First-principles data

Crystal & System & Theory & Remark & Adsorption energy E$_{ads}$ (negative = exothermic) [eV] \\
\hline
2,3-dimethyl-1,3-butadiene adsorbed on α-cristobalite SiO2(101) with 4.9 single silanols per nm² & coverage 0.61 × 10¹⁴ cm⁻², molecular state & rev-vdW-DF2//r2SCAN+rVV10 & the same calculation in r2SCAN+rVV10 missed its lab check & -0.55 \\